DFT (r2SCAN) run on 3C-SiC, Fe_C, q = +3, 2S = 3, relaxed to a structure like Fe_i + adjacent vacancy finished: displacement of Fe from the lattice site = 1.54 Å